Simulation summary

## Ti2Ni2AlP [R3m]
PBE results
elastic modulus C33: 264.4 GPa
elastic modulus C44: 76.01 GPa

## Zn2SeTe [R3m, no. 160]
PBEsol results
elastic modulus C33: 104.5 GPa
elastic modulus C44: 22.69 GPa
Voigt-Reuss-Hill Poisson ratio ν_VRH: 0.302
polycrystalline longitudinal sound velocity: 4.042 km/s
aggregate shear-wave velocity V_S: 2.153 km/s
θ_D from the mean sound velocity: 244.5 K

## CaAl2Si2-type Cd2BaAs2 [P-3m1, no. 164]
PBEsol results
elastic modulus C33: 85.68 GPa
elastic modulus C44: 24.51 GPa
Voigt-Reuss-Hill Poisson ratio ν_VRH: 0.264
polycrystalline longitudinal sound velocity: 3.754 km/s
aggregate shear-wave velocity V_S: 2.125 km/s
θ_D from the mean sound velocity: 235.7 K

## Mg6Zn2BN [P4/mmm]
PBE results
elastic modulus C33: 116.7 GPa
elastic modulus C44: 22.00 GPa

## MgI2 [P42/nmc]
rVV10 results
elastic modulus C33: 18.57 GPa
elastic modulus C44: 7.87 GPa
Voigt-Reuss-Hill Poisson ratio ν_VRH: 0.319

## Sn3N4 [P31c, no. 159]
PBEsol results
elastic modulus C33: 185.2 GPa
elastic modulus C44: 42.39 GPa

## AlGaSb2 [R3m, no. 160]
LDA results
elastic modulus C33: 112.3 GPa
elastic modulus C44: 29.49 GPa

## In3P2As [P3m1, no. 156]
LDA results
elastic modulus C33: 124.7 GPa
elastic modulus C44: 27.83 GPa